{"compound": "NbAl3", "space_group": "I4/mmm, #139", "system": "D0₂₂, ideal shear in the (110)[1-11] system, relaxed (other stresses zero)", "method": "PBEsol", "remark": "the same calculation in r2SCAN missed its lab check", "ideal shear strength (first peak of the true stress) [GPa]": 14.9}
{"compound": "CoAl", "space_group": "Pm-3m, #221", "system": "fully relaxed (112)[-1-11] shear deformation", "method": "r2SCAN", "remark": "this method missed its lab check", "ideal shear strength (first peak of the true stress) [GPa]": 14.1, "ratio of the ideal strength to the shear modulus": 0.113}
{"compound": "GaN", "space_group": "F-43m, #216", "system": "fully relaxed (111)[11-2] shear deformation", "method": "PBEsol", "remark": "the same calculation in r2SCAN missed its lab check; another distortion may set in much earlier", "ideal shear strength (first peak of the true stress) [GPa]": 16.1}
{"compound": "Be", "space_group": "P63/mmc", "system": "in shear on (10-10) along [-12-10], other stresses relaxed", "method": "PBEsol", "remark": "the same calculation in r2SCAN missed its lab check", "ideal shear strength (first peak of the true stress) [GPa]": 14.2}
{"compound": "TaAl3", "space_group": "I4/mmm, #139", "system": "D0₂₂, ideal shear in the (110)[1-10] system, relaxed (other stresses zero)", "method": "PBEsol", "remark": "the same calculation in r2SCAN missed its lab check; in r2SCAN an instability sets in before the peak", "ideal shear strength (first peak of the true stress) [GPa]": 10.3}
{"compound": "RuSi", "space_group": "Pm-3m, #221", "system": "fully relaxed (123)[-1-11] shear deformation", "method": "RPBE", "remark": "the same calculation in r2SCAN missed its lab check; in r2SCAN an instability sets in before the peak", "ideal shear strength (first peak of the true stress) [GPa]": 16.5}